First-principles data

SnHf₂S₅Se, vanadium-on-Hf substitution (next to 6 S) in a sheet, 1 in every 6 substituted by DFT (LDA) -> net spin magnetization integrated over the cell 1.001 μB, highest spin magnetic moment among all atomic sites 0.888 μB
V₂Lu₂SeO₇ (P1), pair arrangement: intermediate by hybrid DFT (HSE06) -> calculated largest eigenvalue gap in the neighborhood of the Fermi level 2.467 eV, calculated gap between the highest occupied and lowest unoccupied levels 2.467 eV, pair binding energy (negative = bound) -1.617 eV